Within RPBE//rev-vdW-DF2, *Mo(NH$_{3}$)F$_{3}$ → *Mo(NH$_{2}$)(HF)F$_{2}$ on β-Mo$_{2}$N(001) (Mo/N termination) is found to have an activation energy (E$_{a}$) relative to the adsorbed reactant state of 1.15 eV.